DFT results

F at the Σ3 (112) symmetric tilt boundary with a [11̄0] tilt axis in fcc rhodium, 1.41 solute atoms/nm² | RPBE (remark: the same calculation in r2SCAN missed its lab check) | segregation energy from its most stable site in bulk Rh (negative if bound) (most stable site) -0.96 eV